Computed values

YNiAl2 in #63; DFT (r2SCAN); rms vibrational amplitude of Y in the a direction at 298 K 0.083 Å; u_rms(Y) along b at 298 K 0.072 Å; √⟨u_c²⟩ of Y at 298 K 0.077 Å; rms vibrational amplitude of Ni in the a direction at 298 K 0.068 Å; u_rms(Ni) along b at 298 K 0.081 Å; √⟨u_c²⟩ of Ni at 298 K 0.072 Å
Sr5Al2As6 in #55; r2SCAN+rVV10; rms vibrational amplitude of As in the a direction at 298 K 0.088 Å; u_rms(As) along b at 298 K 0.092 Å; √⟨u_c²⟩ of As at 298 K 0.092 Å
Cs3Lu2Cl9 in R-3c; r2SCAN+rVV10; √⟨u_c²⟩ of Cs at 298 K 0.172 Å; √⟨u_⊥c²⟩ of Cs at 298 K 0.159 Å; √⟨u_c²⟩ of Lu at 298 K 0.129 Å; √⟨u_⊥c²⟩ of Lu at 298 K 0.124 Å; √⟨u_c²⟩ of Cl at 298 K 0.159 Å; √⟨u_⊥c²⟩ of Cl at 298 K 0.156 Å
AgScSnS4 in Imma; DFT (r2SCAN); rms vibrational amplitude of Sn in the a direction at 298 K 0.108 Å; u_rms(Sn) along b at 298 K 0.089 Å; √⟨u_c²⟩ of Sn at 298 K 0.099 Å; rms vibrational amplitude of S in the a direction at 298 K 0.102 Å; u_rms(S) along b at 298 K 0.095 Å; √⟨u_c²⟩ of S at 298 K 0.100 Å
Ba2Sb2O7 in Imma; DFT (r2SCAN); rms vibrational amplitude of Ba in the a direction at 298 K 0.075 Å; u_rms(Ba) along b at 298 K 0.084 Å; √⟨u_c²⟩ of Ba at 298 K 0.114 Å; rms vibrational amplitude of Sb in the a direction at 298 K 0.055 Å; u_rms(Sb) along b at 298 K 0.055 Å; √⟨u_c²⟩ of Sb at 298 K 0.055 Å
NiCr2S4 in #12; DFT (r2SCAN); rms vibrational amplitude of S in the a direction at 298 K 0.079 Å; u_rms(S) along b at 298 K 0.075 Å; √⟨u_c²⟩ of S at 298 K 0.073 Å
BaAg2Ge2 in #139; DFT (r2SCAN); √⟨u_c²⟩ of Ba at 298 K 0.104 Å; √⟨u_⊥c²⟩ of Ba at 298 K 0.088 Å; √⟨u_c²⟩ of Ag at 298 K 0.106 Å; √⟨u_⊥c²⟩ of Ag at 298 K 0.130 Å; √⟨u_c²⟩ of Ge at 298 K 0.102 Å; √⟨u_⊥c²⟩ of Ge at 298 K 0.101 Å
Rb4ZnSb2 in #166; r2SCAN+rVV10; √⟨u_c²⟩ of Rb at 298 K 0.227 Å; √⟨u_⊥c²⟩ of Rb at 298 K 0.191 Å; √⟨u_c²⟩ of Zn at 298 K 0.163 Å; √⟨u_⊥c²⟩ of Zn at 298 K 0.168 Å; √⟨u_c²⟩ of Sb at 298 K 0.161 Å; √⟨u_⊥c²⟩ of Sb at 298 K 0.187 Å
Rb2CaP2O6 in #166; DFT (r2SCAN); √⟨u_c²⟩ of Rb at 298 K 0.160 Å; √⟨u_⊥c²⟩ of Rb at 298 K 0.104 Å; √⟨u_c²⟩ of Ca at 298 K 0.083 Å; √⟨u_⊥c²⟩ of Ca at 298 K 0.079 Å; √⟨u_c²⟩ of P at 298 K 0.075 Å; √⟨u_⊥c²⟩ of P at 298 K 0.078 Å
calcium thioaluminate in #62; DFT (r2SCAN); rms vibrational amplitude of Ca in the a direction at 298 K 0.094 Å; u_rms(Ca) along b at 298 K 0.105 Å; √⟨u_c²⟩ of Ca at 298 K 0.101 Å; rms vibrational amplitude of Al in the a direction at 298 K 0.102 Å; u_rms(Al) along b at 298 K 0.097 Å; √⟨u_c²⟩ of Al at 298 K 0.088 Å
La6IrO12 in R-3; DFT (r2SCAN); √⟨u_c²⟩ of La at 298 K 0.071 Å; √⟨u_⊥c²⟩ of La at 298 K 0.073 Å; √⟨u_c²⟩ of Ir at 298 K 0.058 Å; √⟨u_⊥c²⟩ of Ir at 298 K 0.061 Å; √⟨u_c²⟩ of O at 298 K 0.087 Å; √⟨u_⊥c²⟩ of O at 298 K 0.090 Å
SrCa2F6 in I4/mmm; DFT (r2SCAN); √⟨u_c²⟩ of Sr at 298 K 0.078 Å; √⟨u_⊥c²⟩ of Sr at 298 K 0.079 Å; √⟨u_c²⟩ of Ca at 298 K 0.082 Å; √⟨u_⊥c²⟩ of Ca at 298 K 0.082 Å; √⟨u_c²⟩ of F at 298 K 0.097 Å; √⟨u_⊥c²⟩ of F at 298 K 0.098 Å
CaNi2O3(O2) in #59; r2SCAN+U; rms vibrational amplitude of O in the a direction at 298 K 0.090 Å; u_rms(O) along b at 298 K 0.084 Å; √⟨u_c²⟩ of O at 298 K 0.093 Å
Cu3Mg(OH)6Cl2 in #164; r2SCAN+rVV10; √⟨u_c²⟩ of H at 298 K 0.123 Å; √⟨u_⊥c²⟩ of H at 298 K 0.174 Å; √⟨u_c²⟩ of Cl at 298 K 0.103 Å; √⟨u_⊥c²⟩ of Cl at 298 K 0.126 Å
Mg4SnGe in #166; DFT (r2SCAN); √⟨u_c²⟩ of Mg at 298 K 0.105 Å; √⟨u_⊥c²⟩ of Mg at 298 K 0.108 Å; √⟨u_c²⟩ of Sn at 298 K 0.088 Å; √⟨u_⊥c²⟩ of Sn at 298 K 0.095 Å; √⟨u_c²⟩ of Ge at 298 K 0.090 Å; √⟨u_⊥c²⟩ of Ge at 298 K 0.094 Å
MgZr(BO3)2 in #148; DFT (r2SCAN); √⟨u_c²⟩ of O at 298 K 0.086 Å; √⟨u_⊥c²⟩ of O at 298 K 0.070 Å